First-principles data

## VN, (112̄0) thin film, ~8 Å thick
DFT-PBEsol results
remark: doubtful
density of states within about 0.2 eV of the Fermi level: 0.625 states/eV per atom

## MgZnSe2 [P3m1], neutral Zn vacancy, under -0.8% of biaxial strain in the (0001) plane, 36-atom cell, from the pure elements
PET-OMat-S (machine-learned potential) results
formation energy: 3.27 eV